Q: What does r²SCAN give for FeLiN₂Sr₂ (P4₂/mnm, No. 136)?
A: The bulk modulus is 65 GPa.

Task: estimate the r²SCAN+rVV10 result for BiZn2Mn2AlTe4 (R3m).
Answer: bulk modulus 46 GPa